compound  space group  system  functional  remark  ¹⁷⁷Hf isotropic hyperfine parameter a_iso [MHz]  dipolar ¹⁷⁷Hf hyperfine coupling constant T (A∥ = a_iso + 2T) [MHz]
monoclinic HfO2  P21/c  lithium–indium defect pair (Li_i–In_Hf), charge -1, spin 1/2, about C1 symmetry, nucleus: Hf with 7 O at 2.04 to 2.24 Å, 3.6 Å from the atom with the most spin  r2SCAN on HSE06 geometries  hardly checked against measurements for such a metal; this charge is never the stable one; the orbital term is left out, and may be large; the isotropic part lacks core polarization  7.67  -0.32